- reaction Ru(cyclo[CCHCHCHCH])(Cp)* → Ru(Cp)* + cyclo[CCHCHCHCH]* on Ru(10-15): rev-vdW-DF2 (remark: this method puts whole depositions too far uphill) reaction energy (each species adsorbed separately) -0.94 eV
- dissociation of adsorbed SiH2F into adsorbed SiH2 and F on Mo(321): RPBE//rev-vdW-DF2 (remark: not checked against measurements) reaction energy (each species adsorbed separately) -0.35 eV